First-principles data

- Ti2Pd2InSb (Fdd2, #43), Ge(In) center, 1 in 4: DFT-r2SCAN energy of substitution 0.00 eV
- LaLuO3 (Pnma), Hf substituting for Lu, 1 in 8: DFT-r2SCAN (remark: doubtful: two programs disagree under PBEsol) energy of substitution 1.85 eV